First-principles data

## amorphous InGaZnO4 (cooled at 270 K/ps), Zn atom (with a share of the trapped electrons; neighbours O at 1.95, 1.97 and 2.01 Å; nearest metal Ga at 2.56 Å; 1.66 Å from the defect) at an O vacancy (charge 0; the missing O was bonded to 1 In, 1 Ga and 2 Zn; nearest metals Zn at 1.7 Å, Zn at 1.7 Å, Ga at 1.7 Å, In at 2.4 Å and In at 3.4 Å)
DFT (r2SCAN) results
remark: not checked against measurements; a learned potential made the glass; includes a lasting rearrangement of the glass; with the core hole its sign may differ
Zn 1s binding energy shift in the initial-state approximation, relative to the Zn mean in the pristine film: 0.38 eV
defect-induced initial-state shift in the Zn 1s binding energy of the same atom: 0.05 eV